We ran r²SCAN+rVV10 on Zn$_3$Te$_2$Br$_2$ (Cm, no. 8) and found that its volume per atom is 29.2 Å³/atom. We ran PBE bands corrected to HSE06 with PBE electron-phonon scattering, in energy-diffusion and device equations on 20 µm of 2H-SiC, doped to 3e15 cm⁻³ and found that its reverse bias at breakdown is 1920 V.